## Mg3(BO3)2 [#58], Cl_{O} center, 8h site at (0.2, 0.7, 0.36)
DFT-HSE06 results
charge-state transition level (+1/−1) referenced to the VBM: 5.05 eV
charge-state transition level (+1/−1) under the CBM: 2.22 eV

## Ca2CuZn2P3 [#194], La_{Ca} center
r²SCAN with HSE06 band edges results
charge-state transition level (+1/0) referenced to the VBM: 0.77 eV
donor ionization energy (+1/0): 0.12 eV

## Be2SnGeP4 [#82], V_{P} center
DD-RSH-CAM results
charge-state transition level (+1/0) referenced to the VBM: 0.67 eV
donor ionization energy (+1/0): 1.02 eV
acceptor ionization energy (0/−1): 1.15 eV
charge-state transition level (0/−1) under the CBM: 0.54 eV

## α-Al2O3 [R-3c], Ca on Al's site next to N on O's site
DFT-HSE06 results
acceptor ionization energy (0/−1): 2.28 eV
charge-state transition level (0/−1) under the CBM: 5.82 eV
charge-state transition level (−1/−2) referenced to the VBM: 4.17 eV
charge-state transition level (−1/−2) under the CBM: 3.93 eV

## Pb5Ti5O14 [#1], Cl_{O} center, Wyckoff position 1a (0.42, 0.78, 0.89)
r²SCAN with HSE06 band edges results
remark: further charges may be stable
charge-state transition level (+1/0) referenced to the VBM: 1.03 eV
donor ionization energy (+1/0): 0.35 eV

## Sr3Mg2Cu2As4 [#164], Cu_{Mg} center
r²SCAN with HSE06 band edges results
acceptor ionization energy (0/−1): 0.02 eV
charge-state transition level (0/−1) under the CBM: 0.98 eV

## wurtsalt ZnZrN2 [#156], Co_{Zr} center
r²SCAN with HSE06 band edges results
acceptor ionization energy (0/−1): 0.73 eV
charge-state transition level (0/−1) under the CBM: 2.48 eV
charge-state transition level (−1/−2) referenced to the VBM: 1.31 eV
charge-state transition level (−1/−2) under the CBM: 1.90 eV
charge-state transition level (−2/−3) referenced to the VBM: 2.80 eV
charge-state transition level (−2/−3) under the CBM: 0.41 eV

## In2Se3 [#44], Cr_{In} center
DFT-HSE06 results
acceptor ionization energy (0/−1): 0.60 eV
charge-state transition level (0/−1) under the CBM: 0.54 eV

## β-Ga2O3 [#12], V_{Ga} center
DFT-HSE06 results
remark: v_Ga(+2) can rearrange into a lower defect; the host may rearrange around v_Ga(+2); v_Ga(+1) can rearrange into a lower defect; the host may rearrange around v_Ga(+1); v_Ga can rearrange into a lower defect
charge-state transition level (+2/+1) referenced to the VBM: 0.36 eV
charge-state transition level (+2/+1) under the CBM: 3.83 eV

## BaZnSnS4 [#43], V_{S} center, on the 16b lattice site at 0.13, 0.46, 0.88
DFT-HSE06 results
remark: further charges may be stable
charge-state transition level (+2/0) referenced to the VBM: 1.02 eV
charge-state transition level (+2/0) under the CBM: 2.40 eV

## AgMgVO4 [Pnma], V vacancy
DFT-HSE06 results
remark: further charges may be stable
charge-state transition level (−4/−5) referenced to the VBM: 2.90 eV
charge-state transition level (−4/−5) under the CBM: 0.91 eV

## AgMgGaSe3 [#8], V_{Ag} center
r²SCAN+rVV10 with HSE06 band edges results
remark: further charges may be stable
acceptor ionization energy (0/−1): 0.21 eV
charge-state transition level (0/−1) under the CBM: 1.08 eV